gaseous BI was studied in PBE0-D3(BJ), where its B-I bond distance, center to ligand equals 2.133 Å, its IAO atomic charge at the B centre equals -0.15 e and its q(B) of the central atom from Bader analysis equals 0.30 e.